[HSE06] GaP, Os substitutional on Ga, charge 0, spin 1/2, about C3v symmetry, nucleus: P with 1 Os at 2.27 Å and 3 Ga at 2.37 to 2.40 Å, 2.27 Å from the atom with the most spin, mean of 3 alike (remark: the isotropic part lacks core polarization): A_iso(³¹P) = -24.5 MHz, axial hyperfine parameter b of phosphorus-31 (with A∥ = a + 2b) = 5.00 MHz
[PBEsol on HSE06 geometries] zinc-blende InP in F-43m, Si on P's site, charge 0, spin 1/2, about Cs symmetry, nucleus: P with 4 In at 2.55 to 2.57 Å, 4.16 Å from the atom with the most spin (remark: sensitive to the k-mesh; the isotropic part lacks core polarization; in a test radical the isotropic part was over 25% off the all-electron value): A_iso(³¹P) = 7.02 MHz, axial hyperfine parameter b of phosphorus-31 (with A∥ = a + 2b) = 8.95 MHz